First-principles data

[the Boltzmann equation for a metal (on r2SCAN's electron-phonon coupling, with PBEsol's spin-orbit correction)] NbW4Ge2Si8 (space group I4/mmm), spin-orbit: if heavy: phonon-limited resistivity at 300 K in r2SCAN, with any correction for spin-orbit coupling = 22.14 μΩ cm, phonon-limited resistivity at 300 K along the best direction in r2SCAN, with any correction for spin-orbit coupling = 18.31 μΩ cm, ratio of the highest to the lowest resistivity by direction in r2SCAN, with any correction for spin-orbit coupling = 2.08, mean free path of electrons at 300 K in r2SCAN, with any correction for spin-orbit coupling = 19.0 nm, Drude lifetime of the electrons at 300 K in r2SCAN, with any correction for spin-orbit coupling = 24.8 fs, resistivity at 300 K of a square wire 8 nm wide in r2SCAN, with any correction for spin-orbit coupling = 41.0 μΩ cm
[phonons alone in r2SCAN, at 300 K] TiMoSi₄ (space group F222), spin-orbit: if heavy: phonon-limited resistivity at 300 K in r2SCAN, with any correction for spin-orbit coupling = 25.88 μΩ cm, mean free path of electrons at 300 K in r2SCAN, with any correction for spin-orbit coupling = 10.1 nm
[phonons alone in r2SCAN, at 300 K] MgZr₂N₃ (space group I4/mmm), spin-orbit: if heavy: phonon-limited resistivity at 300 K in r2SCAN, with any correction for spin-orbit coupling = 19.65 μΩ cm, mean free path of electrons at 300 K in r2SCAN, with any correction for spin-orbit coupling = 7.9 nm
[phonons alone in r2SCAN, at 300 K] Na₄Ag₃Al₁₀Si₄ (space group I4/mmm), spin-orbit: if heavy: phonon-limited resistivity at 300 K in r2SCAN, with any correction for spin-orbit coupling = 26.30 μΩ cm, mean free path of electrons at 300 K in r2SCAN, with any correction for spin-orbit coupling = 15.2 nm
[phonons alone in r2SCAN, at 300 K] CsZn2As2 (space group I4/mmm), spin-orbit: if heavy: phonon-limited resistivity at 300 K in r2SCAN, with any correction for spin-orbit coupling = 31.82 μΩ cm, mean free path of electrons at 300 K in r2SCAN, with any correction for spin-orbit coupling = 8.3 nm
[the Boltzmann equation for a metal (on r2SCAN's electron-phonon coupling, with PBEsol's spin-orbit correction)] ScHf₂B₂N₂ (space group P6₃/mmc), spin-orbit: if heavy: phonon-limited resistivity at 300 K in r2SCAN, with any correction for spin-orbit coupling = 26.64 μΩ cm, phonon-limited resistivity at 300 K along the best direction = 22.37 μΩ cm, ratio of the highest to the lowest resistivity by direction = 1.92, mean free path of electrons at 300 K in r2SCAN, with any correction for spin-orbit coupling = 7.2 nm, Drude lifetime of the electrons at 300 K in r2SCAN, with any correction for spin-orbit coupling = 11.1 fs, resistivity at 300 K of a square wire 8 nm wide in r2SCAN, with any correction for spin-orbit coupling = 38.1 μΩ cm
[the Boltzmann equation for a metal (on r2SCAN's electron-phonon coupling, with PBEsol's spin-orbit correction)] Ta₃Os (space group P4/mmm), spin-orbit: if heavy: phonon-limited resistivity at 300 K in r2SCAN, with any correction for spin-orbit coupling = 8.00 μΩ cm, phonon-limited resistivity at 300 K along the best direction in r2SCAN, with any correction for spin-orbit coupling = 6.89 μΩ cm, ratio of the highest to the lowest resistivity by direction in r2SCAN, with any correction for spin-orbit coupling = 1.72, mean free path of electrons at 300 K in r2SCAN, with any correction for spin-orbit coupling = 18.2 nm, Drude lifetime of the electrons at 300 K in r2SCAN, with any correction for spin-orbit coupling = 21.3 fs, resistivity at 300 K of a square wire 8 nm wide in r2SCAN, with any correction for spin-orbit coupling = 24.8 μΩ cm
[the Boltzmann equation for a metal (on r2SCAN's electron-phonon coupling, with PBEsol's spin-orbit correction)] ThIrPd2 (space group P4/mmm), spin-orbit: if heavy: phonon-limited resistivity at 300 K in r2SCAN, with any correction for spin-orbit coupling = 20.58 μΩ cm, phonon-limited resistivity at 300 K along the best direction in r2SCAN, with any correction for spin-orbit coupling = 17.14 μΩ cm, ratio of the highest to the lowest resistivity by direction in r2SCAN, with any correction for spin-orbit coupling = 2.01, mean free path of electrons at 300 K in r2SCAN, with any correction for spin-orbit coupling = 9.9 nm, Drude lifetime of the electrons at 300 K in r2SCAN, with any correction for spin-orbit coupling = 14.2 fs, resistivity at 300 K of a square wire 8 nm wide in r2SCAN, with any correction for spin-orbit coupling = 24.6 μΩ cm
[the Boltzmann equation for a metal (on r2SCAN's electron-phonon coupling, with PBEsol's spin-orbit correction)] PtCu₆Au (space group Fm3̄m), spin-orbit: if heavy: phonon-limited resistivity at 300 K in r2SCAN, with any correction for spin-orbit coupling = 3.11 μΩ cm, phonon-limited resistivity at 300 K along the best direction in r2SCAN, with any correction for spin-orbit coupling = 3.11 μΩ cm, ratio of the highest to the lowest resistivity by direction in r2SCAN, with any correction for spin-orbit coupling = 1.00, mean free path of electrons at 300 K in r2SCAN, with any correction for spin-orbit coupling = 42.1 nm, Drude lifetime of the electrons at 300 K = 43.1 fs, resistivity at 300 K of a square wire 8 nm wide in r2SCAN, with any correction for spin-orbit coupling = 18.0 μΩ cm
[phonons alone in r2SCAN, at 300 K] Ti₃CN (space group C2/m), spin-orbit: if heavy: phonon-limited resistivity at 300 K in r2SCAN, with any correction for spin-orbit coupling = 31.48 μΩ cm, mean free path of electrons at 300 K in r2SCAN, with any correction for spin-orbit coupling = 8.2 nm
[phonons alone in r2SCAN, at 300 K] Ru₆Ag₇Ge₂Si₃ (space group P4/mmm), spin-orbit: if heavy: phonon-limited resistivity at 300 K in r2SCAN, with any correction for spin-orbit coupling = 10.98 μΩ cm, mean free path of electrons at 300 K in r2SCAN, with any correction for spin-orbit coupling = 15.4 nm
[phonons alone in r2SCAN, at 300 K] Sc₂TcCu (space group Fm3̄m), spin-orbit: if heavy: phonon-limited resistivity at 300 K in r2SCAN, with any correction for spin-orbit coupling = 11.53 μΩ cm, mean free path of electrons at 300 K in r2SCAN, with any correction for spin-orbit coupling = 12.4 nm
[the Boltzmann equation for a metal (on r2SCAN's electron-phonon coupling, with PBEsol's spin-orbit correction)] LaSiSb (space group Cmcm), spin-orbit: if heavy: phonon-limited resistivity at 300 K in r2SCAN, with any correction for spin-orbit coupling = 21.12 μΩ cm, phonon-limited resistivity at 300 K along the best direction in r2SCAN, with any correction for spin-orbit coupling = 13.78 μΩ cm, ratio of the highest to the lowest resistivity by direction in r2SCAN, with any correction for spin-orbit coupling = 8.37, mean free path of electrons at 300 K in r2SCAN, with any correction for spin-orbit coupling = 10.6 nm, Drude lifetime of the electrons at 300 K = 11.2 fs, resistivity at 300 K of a square wire 8 nm wide in r2SCAN, with any correction for spin-orbit coupling = 30.0 μΩ cm
[phonons alone in r2SCAN, at 300 K] Li₂YZr₂N₄ (space group R3̄m), spin-orbit: if heavy: phonon-limited resistivity at 300 K in r2SCAN, with any correction for spin-orbit coupling = 36.30 μΩ cm, mean free path of electrons at 300 K in r2SCAN, with any correction for spin-orbit coupling = 7.7 nm
[phonons alone in r2SCAN, at 300 K] Ca₃N (space group R3̄c), spin-orbit: if heavy: phonon-limited resistivity at 300 K in r2SCAN, with any correction for spin-orbit coupling = 13.86 μΩ cm, mean free path of electrons at 300 K in r2SCAN, with any correction for spin-orbit coupling = 18.0 nm
[the Boltzmann equation for a metal (on r2SCAN's electron-phonon coupling, with PBEsol's spin-orbit correction)] Li4Pd3Pt (space group P-6m2), spin-orbit: if heavy: phonon-limited resistivity at 300 K in r2SCAN, with any correction for spin-orbit coupling = 3.79 μΩ cm, phonon-limited resistivity at 300 K along the best direction in r2SCAN, with any correction for spin-orbit coupling = 2.80 μΩ cm, ratio of the highest to the lowest resistivity by direction in r2SCAN, with any correction for spin-orbit coupling = 4.65, mean free path of electrons at 300 K in r2SCAN, with any correction for spin-orbit coupling = 32.8 nm, Drude lifetime of the electrons at 300 K in r2SCAN, with any correction for spin-orbit coupling = 33.7 fs, resistivity at 300 K of a square wire 8 nm wide in r2SCAN, with any correction for spin-orbit coupling = 7.3 μΩ cm
[phonons alone in r2SCAN, at 300 K] Zr₂Ga (space group I4/mcm), spin-orbit: if heavy: phonon-limited resistivity at 300 K in r2SCAN, with any correction for spin-orbit coupling = 38.72 μΩ cm, mean free path of electrons at 300 K in r2SCAN, with any correction for spin-orbit coupling = 3.4 nm
[phonons alone in r2SCAN, at 300 K] LiPd₂Ag₂ (space group P6₃/mmc), spin-orbit: if heavy: phonon-limited resistivity at 300 K in r2SCAN, with any correction for spin-orbit coupling = 3.75 μΩ cm, mean free path of electrons at 300 K in r2SCAN, with any correction for spin-orbit coupling = 34.1 nm
[the Boltzmann equation for a metal (on r2SCAN's electron-phonon coupling, with PBEsol's spin-orbit correction)] ordered Hf₀.₅Zr₀.₅N (space group P6₃/mmc), spin-orbit: if heavy: phonon-limited resistivity at 300 K in r2SCAN, with any correction for spin-orbit coupling = 39.20 μΩ cm, phonon-limited resistivity at 300 K along the best direction = 22.97 μΩ cm, ratio of the highest to the lowest resistivity by direction = 2.64, mean free path of electrons at 300 K in r2SCAN, with any correction for spin-orbit coupling = 23.1 nm, Drude lifetime of the electrons at 300 K in r2SCAN, with any correction for spin-orbit coupling = 44.6 fs, resistivity at 300 K of a square wire 8 nm wide in r2SCAN, with any correction for spin-orbit coupling = 56.4 μΩ cm
[the Boltzmann equation for a metal (on r2SCAN's electron-phonon coupling, with PBEsol's spin-orbit correction)] Ir2PtInSn2 (space group Amm2), spin-orbit: if heavy: phonon-limited resistivity at 300 K in r2SCAN, with any correction for spin-orbit coupling = 11.48 μΩ cm, phonon-limited resistivity at 300 K along the best direction = 4.37 μΩ cm, ratio of the highest to the lowest resistivity by direction = 15.54, mean free path of electrons at 300 K in r2SCAN, with any correction for spin-orbit coupling = 13.5 nm, Drude lifetime of the electrons at 300 K in r2SCAN, with any correction for spin-orbit coupling = 14.9 fs, resistivity at 300 K of a square wire 8 nm wide in r2SCAN, with any correction for spin-orbit coupling = 6.8 μΩ cm
[the Boltzmann equation for a metal (on r2SCAN's electron-phonon coupling, with PBEsol's spin-orbit correction)] 1T-PtTe₂, spin-orbit: if heavy: phonon-limited resistivity at 300 K in r2SCAN, with any correction for spin-orbit coupling = 38.22 μΩ cm, phonon-limited resistivity at 300 K along the best direction = 38.10 μΩ cm, ratio of the highest to the lowest resistivity by direction = 1.00, mean free path of electrons at 300 K in r2SCAN, with any correction for spin-orbit coupling = 7.5 nm, Drude lifetime of the electrons at 300 K in r2SCAN, with any correction for spin-orbit coupling = 11.2 fs, resistivity at 300 K of a square wire 8 nm wide in r2SCAN, with any correction for spin-orbit coupling = 67.3 μΩ cm
[the Boltzmann equation for a metal (on r2SCAN's electron-phonon coupling, with PBEsol's spin-orbit correction)] Ta₃Ru₂ (space group P4/m), spin-orbit: if heavy: phonon-limited resistivity at 300 K in r2SCAN, with any correction for spin-orbit coupling = 109.17 μΩ cm, phonon-limited resistivity at 300 K along the best direction in r2SCAN, with any correction for spin-orbit coupling = 64.34 μΩ cm, ratio of the highest to the lowest resistivity by direction in r2SCAN, with any correction for spin-orbit coupling = 2.60, mean free path of electrons at 300 K in r2SCAN, with any correction for spin-orbit coupling = 1.5 nm, Drude lifetime of the electrons at 300 K in r2SCAN, with any correction for spin-orbit coupling = 3.6 fs, resistivity at 300 K of a square wire 8 nm wide in r2SCAN, with any correction for spin-orbit coupling = 71.3 μΩ cm
[the Boltzmann equation for a metal (on r2SCAN's electron-phonon coupling, with PBEsol's spin-orbit correction)] Ta₅W₂Mo₂B₂ (space group Cmmm), spin-orbit: if heavy: phonon-limited resistivity at 300 K in r2SCAN, with any correction for spin-orbit coupling = 9.41 μΩ cm, phonon-limited resistivity at 300 K along the best direction = 6.91 μΩ cm, ratio of the highest to the lowest resistivity by direction = 3.50, mean free path of electrons at 300 K in r2SCAN, with any correction for spin-orbit coupling = 14.9 nm, Drude lifetime of the electrons at 300 K in r2SCAN, with any correction for spin-orbit coupling = 18.4 fs, resistivity at 300 K of a square wire 8 nm wide in r2SCAN, with any correction for spin-orbit coupling = 17.3 μΩ cm
[phonons alone in r2SCAN, at 300 K] Sc₂Mg₁₂N₃ (space group P3̄m1), spin-orbit: if heavy: phonon-limited resistivity at 300 K in r2SCAN, with any correction for spin-orbit coupling = 13.40 μΩ cm, mean free path of electrons at 300 K in r2SCAN, with any correction for spin-orbit coupling = 15.9 nm